Relaxed structures from a DFT study of interstitial Zn near the interface of amorphous SiO2 on amorphous InGaZnO4 (model 2)

They can include metastable forms and reference structures, such as a clean host or a free molecule. Learned potentials proposed many of the starting structures, and made any amorphous part.

A periodic cell (Ga20In20O150Si35Zn21, charge +1, net moment 1 μB), relaxed in r2SCAN:
246
Lattice="11 0 0 0 11 0 0 0 26.7144" pbc="T T T"
O 4.795 3.2 -0.001
In 8.498 5.879 0.102
O 3.555 9.051 0.079
Zn 9.081 1.2 0.225
O 7.059 1.521 0.191
Zn 10.804 3.544 0.577
O 7.279 4.034 0.568
O 6.728 6.953 0.693
Zn 5.943 0.215 0.918
O 6.831 9.526 0.855
O 9.795 10.563 0.948
Ga 2.596 10.512 1.043
Zn 2.712 7.562 1.179
O 9.76 7.812 1.208
O 4.278 0.053 1.727
Zn 2.421 2.544 1.711
O 4.002 6.243 1.661
O 9.637 2.452 1.798
O 1.497 9.172 1.764
O 1.106 4.081 1.978
O 1.679 0.838 2.107
O 9.162 5.368 2.079
In 8.531 9.268 2.199
Zn 10.762 6.625 2.321
Zn 10.634 0.729 2.406
In 5.77 6.688 2.544
In 7.97 3.49 2.561
O 1.539 6.851 2.924
O 3.529 3.302 3.04
In 2.873 5.249 3.135
O 6.681 2.054 3.333
O 7.524 7.687 3.38
Ga 4.646 10.274 3.391
O 9.005 10.86 3.484
O 6.819 5.121 3.617
Ga 1.722 8.607 3.58
In 0.1 3.587 3.727
O 3.628 8.759 3.653
O 6.444 10.234 3.714
Ga 8.555 6.047 3.8
Zn 4.91 2.413 3.995
Zn 2.011 0.823 4.166
O 0.26 1.633 4.236
O 3.945 0.633 4.423
Ga 7.447 0.718 4.381
O 9.221 4.14 4.374
O 4.491 6.268 4.402
O 10.11 6.856 4.376
O 1.013 10.018 4.567
O 1.593 4.665 5.022
Zn 6.981 8.732 5.045
Zn 10.13 0.103 5.097
Ga 5.816 5.205 5.297
Ga 3.814 7.735 5.42
O 1.897 7.794 5.535
O 8.715 1.427 5.604
O 4.678 3.67 5.601
O 5.096 9.053 5.922
Ga 2.851 3.624 5.99
In 0.3 6.361 6.024
O 6.763 6.851 6.05
O 8.414 9.633 6.013
O 6.249 1.032 6.177
O 2.502 1.808 6.226
In 4.393 0.099 6.438
In 9.093 3.352 6.385
O 7.11 4.343 6.405
Ga 1.197 9.486 6.396
O 0.036 10.947 6.866
O 4.145 6.696 7.049
O 9.615 5.404 7.053
Zn 7.929 0.528 7.228
Ga 0.962 1.461 7.244
Zn 6.2 2.775 7.184
O 0.007 3.028 7.213
O 2.758 9.95 7.242
Ga 7.835 5.934 7.256
Zn 5.703 7.842 7.449
O 10.97 8.383 7.454
Ga 9.169 8.959 7.497
O 2.79 4.12 7.799
O 8.102 2.403 8.108
O 1.231 6.199 8.09
Ga 3.094 5.967 8.301
Zn 0.733 4.331 8.358
O 8.32 7.56 8.366
O 4.543 0.686 8.526
Zn 3.436 2.434 8.672
O 8.491 10.28 8.681
O 1.712 1.417 8.931
O 5.524 3.15 8.959
O 6.999 5.607 8.982
O 5.491 8.852 8.997
In 3.619 9.824 9.137
Ga 0.713 7.821 9.153
O 2.606 7.874 9.587
Ga 8.62 2.81 9.813
Ga 8.583 6.259 9.824
Ga 5.673 4.717 9.881
Zn 9.927 10.806 9.918
O 10.071 1.704 10.019
O 3.952 5.566 9.968
In 7.177 9.164 10.106
O 10.427 6.903 10.16
Ga 0.828 2.126 10.348
O 0.299 9.408 10.338
In 5.342 1.45 10.393
O 1.153 4.01 10.395
O 9.173 4.524 10.353
O 3.658 2.675 10.633
O 3.452 10.713 11.016
O 7.417 2.143 11.121
Zn 10.846 5.209 11.193
Ga 3.461 7.237 11.179
O 7.95 7.362 11.241
Ga 2.909 4.214 11.271
O 6.128 10.669 11.299
O 8.793 10.006 11.402
O 6.067 4.79 11.722
O 5.155 7.864 11.716
O 0.982 1.279 11.916
In 9.887 8.268 11.853
In 1.56 10.297 11.852
O 2.651 5.913 12.205
O 2.674 8.546 12.44
In 7.691 0.452 12.502
In 4.545 9.727 12.529
Zn 7.002 3.399 12.677
In 6.479 6.593 12.681
O 10.748 6.407 12.754
O 2.797 3.505 12.972
Zn 1.417 7.309 13.323
O 0.184 9.12 13.385
O 6.26 1.803 13.526
In 1.461 2.112 13.784
O 8.405 4.079 13.857
Zn 9.502 5.684 13.944
O 1.802 0.026 14.05
O 8.075 6.992 14.09
O 10.509 2.579 14.173
O 5.219 10.506 14.234
In 3.169 5.044 14.264
O 8.173 10.631 14.262
O 5.042 6.241 14.353
Si 5.418 1.022 14.697
Si 0.715 10.018 14.684
O 3.95 1.718 14.925
Si 9.364 3.309 14.962
O 1.989 6.589 15.105
O 2.062 3.466 15.412
O 10.54 10.819 15.417
Si 7.988 7.555 15.635
O 3.894 8.286 15.625
Si 9.007 10.32 15.572
Si 5.107 7.232 15.676
O 9.966 4.662 15.822
O 6.471 8.07 15.774
O 9.067 8.713 15.846
O 1.358 9.024 15.774
O 8.453 2.442 15.941
O 6.136 1.199 16.146
Si 3.317 2.689 16.052
Si 2.396 7.851 16.082
O 4.433 3.878 16.248
O 8.301 6.381 16.702
Si 7.582 1.401 16.829
O 8.376 0.005 16.896
O 4.953 6.307 16.985
Si 9.459 5.376 17.247
O 2.841 1.862 17.317
Si 4.94 4.788 17.501
O 2.42 7.55 17.647
O 6.398 4.364 17.955
O 10.535 6.213 18.118
O 8.925 4.22 18.22
O 0.619 0.741 18.321
O 7.449 2.009 18.317
Si 1.912 1.718 18.617
O 3.877 4.591 18.681
Si 7.549 3.56 18.751
O 1.367 3.14 19.156
Si 2.563 7.856 19.229
O 9.888 9.693 19.262
Si 10.825 0.007 19.543
O 3.033 9.361 19.56
O 2.918 1.022 19.675
Si 10.846 6.508 19.714
O 1.128 7.474 19.847
O 3.66 6.899 19.897
Si 3.849 5.325 20.138
O 9.888 1.093 20.316
O 7.423 3.738 20.331
O 0.111 5.075 20.441
O 9.666 7.364 20.44
Si 2.595 10.643 20.456
Si 1.243 3.914 20.581
Si 9.287 8.937 20.612
O 0.995 10.561 20.584
O 5.269 5.186 20.829
O 2.644 4.644 20.954
O 7.695 9.021 20.958
Si 6.491 4.386 21.487
O 0.986 2.779 21.705
Si 9.39 0.559 21.776
O 9.838 9.949 21.817
O 7.769 0.522 21.862
O 3.25 10.761 21.901
Si 7.223 10.005 22.194
O 5.849 3.16 22.308
O 7.31 5.443 22.348
O 5.63 9.889 22.267
O 10.053 1.482 22.918
Si 4.405 10.635 23.003
Si 0.479 2.232 23.136
O 8.822 7.421 23.338
O 9.65 5.014 23.378
Si 8.29 5.894 23.545
O 4.961 1.037 23.584
Si 5.339 2.595 23.704
O 7.834 9.742 23.68
O 1.411 1.21 24.004
O 3.974 3.341 24.221
O 0.496 3.474 24.152
O 0.997 5.989 24.245
O 3.791 9.811 24.236
Si 8.888 8.694 24.341
Si 10.819 4.891 24.46
O 6.504 2.889 24.801
O 3.297 7.269 24.807
O 10.333 9.2 24.776
O 7.631 5.67 24.97
Si 4.023 8.636 25.307
Si 2.09 6.348 25.381
O 5.624 8.398 25.383
Si 1.238 1.266 25.629
Si 3.492 3.515 25.749
O 8.195 8.229 25.76
O 2.749 4.931 25.947
O 10.292 4.915 26.015
O 10.829 1.854 26.17
O 1.552 10.799 26.225
O 2.425 2.332 26.256
Si 6.418 2.978 26.42
Si 6.763 8.296 26.497
O 1.333 7.159 26.558
In 0.036 9.051 26.708

A periodic cell (Ga20In20O150Si35Zn21, charge +2), relaxed in r2SCAN:
246
Lattice="11 0 0 0 11 0 0 0 26.7144" pbc="T T T"
In 10.994 9.063 0.014
In 8.417 5.807 0.051
Zn 9.027 1.207 0.218
O 7 1.487 0.185
O 3.556 9.048 0.153
O 7.257 3.986 0.536
Zn 10.762 3.549 0.579
O 6.725 6.918 0.713
Zn 5.88 0.164 0.887
O 6.795 9.493 0.874
O 9.741 10.583 0.96
Ga 2.562 10.518 1.059
Zn 2.665 7.563 1.196
O 9.751 7.855 1.265
O 4.229 0.097 1.749
Zn 2.389 2.569 1.68
O 3.958 6.242 1.656
O 9.595 2.462 1.817
O 1.453 9.189 1.78
O 1.059 4.107 1.984
O 1.62 0.867 2.1
O 9.102 5.377 2.067
In 8.506 9.276 2.218
Zn 10.73 6.601 2.298
Zn 10.584 0.746 2.394
In 5.727 6.697 2.535
In 7.925 3.505 2.564
O 1.495 6.851 2.947
O 3.481 3.315 3.03
In 2.837 5.256 3.141
O 6.631 2.09 3.368
O 7.467 7.714 3.403
Ga 4.579 10.323 3.416
O 8.968 10.873 3.516
O 6.778 5.136 3.617
Ga 1.651 8.616 3.585
In 0.059 3.61 3.727
O 3.561 8.804 3.67
O 6.373 10.271 3.744
Ga 8.505 6.068 3.784
Zn 4.851 2.446 4.006
Zn 1.946 0.819 4.112
O 0.24 1.671 4.285
O 3.851 0.682 4.444
Ga 7.413 0.734 4.36
O 9.186 4.139 4.39
O 4.459 6.302 4.364
O 10.059 6.853 4.382
O 0.939 10.037 4.561
Zn 6.889 8.76 5.048
Zn 10.108 0.186 5.118
O 1.54 4.656 5.085
Ga 5.755 5.236 5.291
Ga 3.757 7.766 5.387
O 1.838 7.814 5.545
O 8.632 1.432 5.631
O 4.607 3.709 5.62
In 0.234 6.362 6.03
O 5.013 9.092 5.959
Ga 2.804 3.661 6.096
O 6.715 6.858 6.061
O 8.26 9.681 6.083
O 6.137 1.074 6.235
O 2.509 1.847 6.43
In 9.041 3.342 6.403
O 7.06 4.338 6.373
Ga 1.129 9.503 6.381
In 4.271 0.178 6.469
O 4.089 6.661 6.941
O 10.986 10.966 6.895
O 9.562 5.382 7.065
Zn 7.811 0.499 7.224
Zn 6.103 2.828 7.155
Ga 7.795 5.922 7.24
O 2.661 10.026 7.25
Ga 0.935 1.436 7.376
O 10.891 2.958 7.378
Zn 5.62 7.826 7.419
O 10.863 8.362 7.356
Ga 9.082 8.962 7.505
O 2.735 4.184 7.905
O 1.089 6.154 8.098
O 8.014 2.366 8.153
Ga 3.011 6.125 8.278
Zn 0.736 4.283 8.385
O 8.273 7.543 8.39
O 4.466 0.616 8.618
O 8.397 10.269 8.733
Zn 3.359 2.481 8.827
O 5.356 3.187 8.926
O 7.164 5.39 8.96
O 1.635 1.532 9.099
Ga 0.635 7.896 9.069
O 5.457 8.69 9.06
In 3.606 9.698 9.092
O 2.551 7.821 9.308
Ga 8.585 2.764 9.824
Ga 5.657 4.774 9.822
O 4.116 5.814 9.789
Ga 8.673 6.184 9.796
O 0.348 9.573 9.968
Zn 9.812 10.733 9.995
In 7.165 9.061 10.092
O 10.391 6.978 10.183
In 5.483 1.44 10.257
O 9.97 1.634 10.263
O 9.213 4.428 10.454
Ga 0.722 2.049 10.576
O 1.208 3.949 10.742
O 3.749 2.445 10.857
O 7.348 2.123 11.131
Zn 0.693 5.852 11.136
O 7.799 7.205 11.144
O 3.304 10.203 11.061
Ga 3.517 6.985 11.164
O 6.049 10.625 11.261
O 8.725 9.797 11.5
O 6.064 4.788 11.639
Ga 2.9 3.755 11.7
In 1.401 9.887 11.702
O 1.829 7.516 11.796
O 0.964 1.024 12.09
O 4.92 7.859 12.054
Zn 9.658 4.485 12.309
O 3.32 5.452 12.294
In 9.5 7.974 12.272
In 7.552 0.37 12.507
Zn 6.833 3.4 12.69
In 6.475 6.53 12.708
In 4.478 9.814 12.685
O 10.564 6.162 12.766
O 0.192 8.857 13.426
O 2.543 3.32 13.451
O 6.21 1.876 13.606
Zn 1.126 6.972 13.569
O 8.13 4.587 13.653
O 2.419 10.108 13.682
O 10.272 3.28 13.788
O 8.046 7.539 13.814
O 8.949 0.624 13.9
In 0.94 2.007 13.91
O 5.713 10.483 14.151
In 3.444 4.982 14.334
O 5.292 6.128 14.454
Si 1.102 9.71 14.521
Si 5.644 0.966 14.835
Si 9.139 3.917 14.797
O 0.172 10.973 14.966
O 2.104 6.423 15.155
Si 9.513 10.883 15.183
O 4.142 1.412 15.261
Si 8.116 8.021 15.376
O 8.987 9.374 15.352
O 8.209 2.917 15.622
O 4 8.122 15.652
O 1.644 2.356 15.752
Si 5.294 7.146 15.754
O 6.563 8.112 15.834
O 1.415 8.834 15.826
O 9.893 4.868 15.876
Si 2.511 7.692 16.147
O 6.577 1.007 16.163
Si 3.164 2.315 16.18
O 3.894 3.887 16.178
O 8.804 7.068 16.452
O 9.192 0.663 16.551
Si 7.958 1.7 16.653
O 5.113 6.12 16.987
Si 9.381 5.742 17.16
Si 4.667 4.645 17.476
O 3.173 1.879 17.712
O 2.542 7.443 17.709
O 5.925 3.776 17.906
O 8.242 4.934 17.962
O 7.952 2.267 18.152
O 10.519 6.183 18.206
O 0.739 0.732 18.424
Si 7.397 3.716 18.604
O 3.624 4.772 18.667
Si 2.001 1.723 18.821
O 1.383 3.152 19.252
Si 2.565 7.877 19.282
O 9.844 9.737 19.276
O 2.994 9.411 19.513
Si 10.839 0.007 19.587
Si 10.831 6.529 19.776
O 1.107 7.509 19.837
O 2.867 1.046 20.009
O 3.635 6.982 20.066
O 7.386 3.805 20.199
Si 3.788 5.389 20.174
O 9.922 1.109 20.363
O 0.112 5.11 20.519
O 9.658 7.4 20.485
Si 9.259 8.968 20.635
O 0.942 10.453 20.647
Si 2.538 10.57 20.572
Si 1.242 3.947 20.662
O 5.265 5.179 20.702
O 2.644 4.675 21.047
O 7.665 9.041 20.974
Si 6.493 4.428 21.404
Si 9.371 0.581 21.806
O 0.96 2.814 21.773
O 7.748 0.54 21.884
O 9.793 9.966 21.855
O 3.153 10.472 22.029
O 7.326 5.493 22.247
Si 7.207 10.02 22.221
O 5.866 3.237 22.281
O 5.617 9.891 22.311
O 10.013 1.503 22.961
Si 4.382 10.619 23.043
Si 0.438 2.251 23.184
O 8.811 7.426 23.347
O 4.857 1.11 23.419
O 9.616 5.008 23.378
Si 8.257 5.901 23.502
Si 5.3 2.634 23.643
O 7.806 9.744 23.713
O 1.377 1.219 24.029
O 3.953 3.388 24.198
O 0.461 3.485 24.212
O 0.945 6.016 24.256
Si 8.866 8.692 24.357
O 3.887 9.931 24.407
Si 10.777 4.908 24.469
O 6.455 2.83 24.776
O 3.218 7.352 24.806
O 10.303 9.214 24.801
O 7.553 5.65 24.905
Si 2.046 6.384 25.38
O 5.594 8.316 25.423
Si 4.013 8.655 25.369
Si 1.212 1.276 25.65
Si 3.465 3.548 25.724
O 8.182 8.193 25.776
O 2.731 4.97 25.927
O 10.242 4.931 26.025
O 10.801 1.852 26.206
O 1.534 10.808 26.242
O 2.393 2.367 26.257
Si 6.37 2.941 26.391
Si 6.751 8.26 26.515
O 1.287 7.166 26.58
O 4.761 3.213 26.693

A periodic cell (Ga20In20O150Si35Zn21, charge +2), relaxed in r2SCAN:
246
Lattice="11 0 0 0 11 0 0 0 26.7144" pbc="T T T"
O 4.787 3.192 0.039
In 8.45 5.817 0.042
In 0.037 9.069 0.003
O 3.579 9.069 0.1
Zn 9.077 1.226 0.238
O 7.055 1.506 0.232
Zn 10.818 3.561 0.587
O 7.277 4.013 0.577
O 6.719 6.917 0.692
Zn 5.937 0.158 0.879
O 6.869 9.499 0.853
Ga 2.605 10.53 1.048
O 9.801 10.599 0.96
Zn 2.727 7.587 1.194
O 9.792 7.879 1.264
O 4.285 0.079 1.731
Zn 2.43 2.577 1.723
O 4.011 6.266 1.688
O 9.656 2.483 1.825
O 1.517 9.194 1.777
O 1.113 4.118 1.992
O 1.684 0.866 2.112
O 9.151 5.404 2.06
In 8.557 9.308 2.223
Zn 10.786 6.63 2.285
Zn 10.65 0.761 2.405
In 7.992 3.526 2.582
In 5.784 6.712 2.558
O 1.543 6.872 2.948
O 3.502 3.321 3.098
In 2.882 5.282 3.156
O 6.705 2.118 3.392
O 7.524 7.727 3.394
Ga 4.657 10.313 3.398
O 9.021 10.913 3.508
O 6.844 5.163 3.65
Ga 1.732 8.633 3.583
In 0.122 3.622 3.745
O 3.642 8.796 3.668
O 6.455 10.285 3.723
Ga 8.575 6.095 3.787
Zn 4.926 2.462 4.01
Zn 2.034 0.849 4.141
O 0.299 1.678 4.278
O 3.957 0.674 4.431
Ga 7.466 0.758 4.4
O 9.252 4.188 4.396
O 4.52 6.312 4.426
O 10.119 6.892 4.388
O 1.025 10.056 4.558
Zn 6.977 8.772 5.043
Zn 10.149 0.174 5.107
O 1.611 4.704 5.054
Ga 5.848 5.264 5.329
Ga 3.825 7.78 5.425
O 1.913 7.836 5.541
O 8.719 1.48 5.644
O 4.714 3.722 5.627
O 5.102 9.105 5.934
Ga 2.889 3.679 6.01
In 0.306 6.415 6.026
O 8.386 9.682 6.02
O 6.796 6.904 6.119
O 6.25 1.081 6.229
O 2.566 1.861 6.274
In 4.385 0.155 6.446
In 9.104 3.414 6.408
Ga 1.197 9.532 6.377
O 7.127 4.402 6.451
O 0.055 10.997 6.865
O 9.635 5.459 7.12
O 4.175 6.736 7.059
Ga 0.989 1.509 7.223
Zn 6.204 2.832 7.194
O 0.019 3.07 7.223
O 2.76 9.979 7.239
Zn 7.939 0.6 7.26
Ga 7.856 5.977 7.334
O 10.934 8.409 7.379
Zn 5.702 7.919 7.451
Ga 9.142 8.989 7.485
O 2.826 4.18 7.822
O 1.259 6.265 8.061
O 8.123 2.497 8.165
Zn 0.78 4.392 8.319
Ga 3.115 6.04 8.32
O 8.298 7.635 8.463
O 4.535 0.685 8.555
Zn 3.445 2.474 8.698
O 8.498 10.335 8.675
O 1.712 1.497 8.922
O 5.514 3.156 8.978
O 7.181 5.512 9.087
Ga 0.706 7.942 9.094
O 5.477 8.837 9.055
In 3.595 9.834 9.137
O 2.643 7.86 9.547
Ga 8.605 2.853 9.889
Ga 5.722 4.722 9.889
Ga 8.713 6.287 9.944
Zn 9.993 10.767 9.876
O 3.994 5.56 9.995
In 7.248 9.117 10.046
O 0.564 9.634 10.009
O 10.017 1.699 10.075
O 10.483 6.947 10.076
Ga 0.765 2.189 10.295
In 5.337 1.397 10.399
O 1.185 4.042 10.353
O 3.683 2.638 10.693
O 9.16 4.52 10.702
O 3.476 10.704 11.039
Zn 0.474 5.712 11.138
O 7.384 2.123 11.155
Ga 2.965 4.221 11.226
Ga 3.392 7.274 11.183
O 7.869 7.339 11.281
O 6.149 10.597 11.29
O 8.867 9.921 11.363
O 0.979 1.31 11.848
O 5.993 4.742 11.754
O 5.068 7.792 11.817
In 1.523 10.3 11.779
O 2.326 5.97 11.976
In 7.714 0.386 12.439
O 2.606 8.563 12.452
In 4.532 9.698 12.547
Zn 9.588 4.726 12.628
In 9.339 8.266 12.629
Zn 6.833 3.332 12.742
In 6.424 6.517 12.727
O 10.57 6.433 12.781
O 2.81 3.651 12.983
Zn 1.261 7.348 13.341
O 0.157 9.151 13.391
O 6.257 1.67 13.498
In 1.341 2.223 13.647
O 10.391 3.119 13.753
O 8.16 4.229 13.907
O 1.735 0.134 13.994
O 8.044 7.134 13.964
O 8.331 10.206 14.003
O 5.188 10.453 14.282
In 3.103 5.037 14.422
O 5.008 6.194 14.4
Si 5.372 0.983 14.7
Si 0.726 10.084 14.659
O 3.927 1.718 14.895
Si 9.279 3.498 14.902
O 1.968 6.644 15.083
O 1.889 3.314 15.363
O 10.495 10.835 15.373
Si 9.015 10.178 15.47
O 8.554 2.267 15.65
Si 8.025 7.465 15.576
Si 5.128 7.188 15.728
O 3.931 8.261 15.668
O 1.43 9.114 15.724
O 6.511 7.988 15.804
O 9.149 8.596 15.823
Si 3.184 2.61 16.017
O 9.983 4.485 15.991
O 6.123 1.283 16.107
Si 2.405 7.898 16.075
O 4.155 3.947 16.208
O 8.297 6.272 16.605
Si 7.633 1.383 16.672
O 8.235 10.894 16.668
O 4.948 6.251 17.027
O 2.797 1.807 17.315
Si 9.447 5.336 17.279
Si 4.893 4.711 17.474
O 2.353 7.575 17.628
O 6.346 4.108 17.683
O 10.505 6.219 18.126
O 7.66 1.959 18.169
O 0.573 0.734 18.345
O 8.822 4.318 18.35
Si 1.877 1.694 18.638
Si 7.487 3.489 18.666
O 3.972 4.492 18.756
O 1.362 3.132 19.159
Si 2.533 7.841 19.22
O 9.844 9.701 19.282
Si 10.793 0 19.579
O 3.014 9.338 19.566
O 2.892 0.997 19.68
Si 10.818 6.497 19.724
O 3.651 6.863 19.81
O 1.114 7.445 19.858
O 7.139 3.606 20.209
Si 3.844 5.314 20.165
O 9.873 1.088 20.367
O 0.075 5.056 20.439
O 9.65 7.363 20.454
Si 2.575 10.618 20.467
Si 1.218 3.908 20.587
Si 9.264 8.931 20.639
O 0.976 10.534 20.593
O 2.609 4.657 20.949
O 5.215 5.245 20.961
O 7.676 9.018 20.991
Si 6.434 4.338 21.471
O 0.974 2.773 21.714
Si 9.386 0.546 21.829
O 9.829 9.934 21.846
O 7.766 0.509 21.934
O 3.235 10.737 21.907
O 7.425 5.322 22.234
Si 7.213 9.989 22.24
O 5.815 3.14 22.34
O 5.619 9.886 22.304
O 10.061 1.474 22.96
Si 4.379 10.62 23.022
Si 0.489 2.23 23.156
O 8.805 7.374 23.314
O 9.705 4.996 23.364
Si 8.312 5.827 23.486
O 4.908 1.026 23.616
Si 5.309 2.577 23.735
O 7.825 9.689 23.719
O 1.42 1.205 24.023
O 0.536 3.471 24.177
O 3.767 9.784 24.247
O 3.961 3.347 24.257
O 1.021 5.992 24.276
Si 8.889 8.627 24.341
Si 10.848 4.888 24.469
O 6.48 2.841 24.832
O 10.327 9.143 24.785
O 7.612 5.58 24.892
O 3.323 7.248 24.863
Si 4.036 8.631 25.329
Si 2.1 6.345 25.424
O 5.641 8.41 25.396
Si 1.235 1.271 25.646
Si 3.487 3.514 25.784
O 8.209 8.12 25.763
O 2.741 4.925 26.004
O 10.288 4.917 26.016
O 10.829 1.868 26.189
O 1.542 10.8 26.242
O 2.423 2.327 26.289
Si 6.403 2.95 26.446
Si 6.781 8.264 26.503
O 1.337 7.162 26.595

A periodic cell (Ga20In20O150Si35Zn21, charge +2), relaxed in r2SCAN:
246
Lattice="11 0 0 0 11 0 0 0 26.7144" pbc="T T T"
O 4.795 3.195 0
In 8.496 5.875 0.093
O 3.554 9.052 0.088
Zn 9.081 1.188 0.212
O 7.062 1.52 0.189
Zn 10.808 3.536 0.557
O 7.278 4.032 0.565
O 6.736 6.951 0.71
Zn 5.936 0.209 0.895
O 6.826 9.519 0.866
O 9.795 10.553 0.943
Ga 2.593 10.511 1.046
Zn 2.718 7.565 1.184
O 9.768 7.798 1.209
O 4.28 0.051 1.73
Zn 2.423 2.54 1.693
O 4.002 6.246 1.681
O 9.65 2.454 1.809
O 1.499 9.168 1.776
O 1.109 4.091 1.963
O 1.681 0.837 2.119
O 9.164 5.361 2.084
In 8.533 9.242 2.185
Zn 10.777 6.604 2.299
Zn 10.64 0.71 2.388
In 7.961 3.48 2.543
In 5.773 6.679 2.556
O 1.532 6.844 2.951
O 3.506 3.284 3.056
In 2.868 5.239 3.133
O 6.682 2.033 3.315
O 7.526 7.67 3.404
Ga 4.634 10.262 3.387
O 9.006 10.819 3.477
O 6.821 5.104 3.627
Ga 1.719 8.607 3.588
In 0.078 3.568 3.678
O 3.622 8.748 3.681
O 6.427 10.204 3.739
Ga 8.562 6.035 3.798
Zn 4.909 2.389 3.975
Zn 2.002 0.839 4.185
O 0.234 1.629 4.231
Ga 7.452 0.682 4.332
O 3.942 0.62 4.429
O 9.218 4.126 4.376
O 4.485 6.248 4.43
O 10.11 6.829 4.409
O 1.009 10.015 4.584
O 1.586 4.645 5.021
Zn 10.144 0.09 5.082
Zn 6.961 8.705 5.066
Ga 5.816 5.169 5.295
Ga 3.799 7.71 5.446
O 8.69 1.375 5.573
O 4.694 3.631 5.584
O 1.885 7.792 5.556
Ga 2.851 3.592 5.978
In 0.361 6.316 5.991
O 5.088 9.019 5.956
O 8.395 9.605 6.039
O 6.732 6.815 6.094
O 6.228 1.015 6.198
O 2.437 1.789 6.194
In 9.063 3.285 6.335
In 4.387 0.073 6.432
O 7.118 4.314 6.426
Ga 1.191 9.505 6.413
O 0.023 10.966 6.875
O 9.627 5.388 7.084
O 4.064 6.698 7.105
Zn 7.904 0.461 7.193
Zn 6.176 2.746 7.197
Ga 0.919 1.512 7.265
O 10.941 3.058 7.279
Ga 7.82 5.901 7.278
O 2.761 9.939 7.254
Zn 5.648 7.795 7.482
O 10.993 8.396 7.493
Ga 9.189 8.941 7.503
O 2.903 4.039 7.766
O 8.101 2.331 8.078
O 1.18 6.13 8.145
Ga 3.033 5.808 8.286
O 8.351 7.533 8.367
O 4.529 0.693 8.53
Zn 10.979 4.567 8.472
Zn 3.384 2.399 8.682
O 8.497 10.252 8.692
O 1.68 1.379 8.945
O 5.617 3.135 9.016
O 7.021 5.599 9.025
O 5.5 8.848 9.014
In 3.624 9.822 9.139
Ga 0.741 7.825 9.165
O 2.591 7.919 9.632
Ga 8.62 2.77 9.763
Ga 8.617 6.284 9.815
Ga 5.668 4.719 9.9
Zn 9.942 10.802 9.904
O 9.402 4.517 10.022
O 3.939 5.556 9.985
O 10.069 1.691 10.054
In 7.182 9.175 10.108
O 10.454 6.926 10.201
Ga 0.824 2.166 10.339
In 5.341 1.459 10.387
O 0.296 9.419 10.363
O 1.164 4.017 10.494
O 3.67 2.683 10.623
O 3.477 10.72 11.015
O 7.455 2.188 11.133
Ga 3.46 7.241 11.185
O 7.975 7.353 11.243
Ga 2.919 4.214 11.291
Zn 10.942 5.265 11.26
O 6.141 10.699 11.287
O 8.778 10.001 11.398
O 6.112 4.821 11.73
O 5.166 7.877 11.717
In 1.579 10.317 11.841
O 1.022 1.3 11.899
In 9.895 8.296 11.876
O 2.634 5.93 12.221
In 7.702 0.482 12.488
O 2.695 8.565 12.45
In 4.549 9.741 12.537
Zn 6.992 3.416 12.708
In 6.49 6.618 12.692
O 10.743 6.444 12.789
O 2.918 3.51 12.998
Zn 1.444 7.332 13.346
O 0.202 9.143 13.371
O 6.252 1.815 13.505
In 1.492 2.133 13.756
O 8.411 4.119 13.846
O 1.837 0.036 14.025
Zn 9.516 5.726 14.008
O 10.532 2.644 14.098
O 8.083 7.039 14.067
O 5.253 10.52 14.224
O 8.22 10.661 14.228
In 3.202 5.05 14.302
O 5.073 6.278 14.349
Si 5.43 1.038 14.698
Si 0.747 10.04 14.669
Si 9.39 3.332 14.931
O 3.963 1.72 14.95
O 2.022 6.597 15.114
O 2.034 3.44 15.395
O 10.576 10.856 15.393
Si 9.045 10.35 15.546
Si 8.005 7.599 15.619
O 3.912 8.312 15.619
Si 5.134 7.268 15.677
O 1.374 9.029 15.749
O 9.979 4.688 15.805
O 6.491 8.12 15.762
O 9.106 8.739 15.804
O 8.502 2.439 15.905
O 6.174 1.228 16.128
Si 3.3 2.698 16.056
Si 2.419 7.87 16.087
O 4.372 3.949 16.208
O 8.319 6.411 16.667
Si 7.622 1.416 16.812
O 8.402 0.013 16.869
O 4.992 6.336 16.979
Si 9.466 5.404 17.238
O 2.859 1.895 17.342
Si 4.933 4.813 17.485
O 2.439 7.574 17.648
O 6.38 4.321 17.899
O 10.54 6.236 18.111
O 8.91 4.253 18.197
O 0.625 0.76 18.326
O 7.498 2.015 18.299
Si 1.914 1.738 18.635
Si 7.546 3.569 18.73
O 3.875 4.629 18.668
O 1.362 3.161 19.162
Si 2.57 7.881 19.235
O 9.887 9.714 19.259
Si 10.825 0.026 19.548
O 3.034 9.387 19.558
O 2.917 1.046 19.694
Si 10.848 6.529 19.712
O 1.131 7.493 19.838
O 3.667 6.924 19.901
Si 3.848 5.349 20.135
O 9.887 1.11 20.321
O 7.405 3.752 20.305
O 0.107 5.096 20.438
O 9.666 7.383 20.432
Si 2.594 10.661 20.467
Si 1.24 3.936 20.586
Si 9.285 8.955 20.61
O 0.994 10.577 20.588
O 5.269 5.198 20.822
O 2.643 4.667 20.947
O 7.694 9.035 20.957
Si 6.487 4.392 21.477
O 0.985 2.806 21.714
Si 9.388 0.572 21.78
O 9.837 9.962 21.818
O 7.768 0.533 21.873
O 3.245 10.763 21.913
Si 7.222 10.014 22.197
O 5.847 3.166 22.299
O 7.317 5.441 22.337
O 5.629 9.893 22.273
O 10.054 1.493 22.922
Si 4.405 10.639 23.009
Si 0.48 2.243 23.139
O 8.819 7.419 23.34
O 9.649 5.012 23.381
Si 8.287 5.892 23.541
O 4.96 1.044 23.585
Si 5.338 2.601 23.697
O 7.831 9.742 23.685
O 1.412 1.215 24.003
O 3.975 3.347 24.22
O 0.497 3.475 24.169
O 3.797 9.819 24.249
O 0.993 5.994 24.255
Si 8.884 8.692 24.341
Si 10.817 4.894 24.462
O 6.504 2.891 24.796
O 3.29 7.274 24.817
O 10.329 9.197 24.778
O 7.622 5.667 24.965
Si 4.021 8.638 25.313
Si 2.089 6.347 25.388
O 5.619 8.389 25.394
Si 1.238 1.262 25.626
Si 3.494 3.515 25.746
O 8.194 8.226 25.767
O 2.751 4.931 25.955
O 10.289 4.919 26.02
O 10.829 1.845 26.176
O 1.55 10.796 26.23
O 2.425 2.331 26.26
Si 6.417 2.975 26.412
Si 6.761 8.289 26.502
O 1.333 7.151 26.576
In 0.04 9.043 26.7
